DFT results

Compound; Space group; Case; Functional; Remark; Mean phonon-defect scattering rate from the force-constant change alone (2 THz) [ns⁻¹]; Mean phonon-defect scattering rate from the force-constant change alone (3 THz) [ns⁻¹]; Mean phonon-defect scattering rate from the force-constant change alone (4 THz) [ns⁻¹]; Mean phonon-defect scattering rate from the force-constant change alone (6 THz) [ns⁻¹]; Mean phonon-defect scattering rate from the force-constant change alone (8 THz) [ns⁻¹]; Mean phonon-defect scattering rate from the force-constant change alone (12 THz) [ns⁻¹]
3C-SiC; F-43m; Na on Si's site, neutral, 3 unpaired electrons, 1e20 defects/cm³; r²SCAN + T-matrix and Boltzmann transport; "this method missed its lab check; leaves out scattering by the defect's spin or reorientation; the change in the bonds probably reaches beyond the atoms calculated"; 0.54; 3.9; 36; 110; 120; 110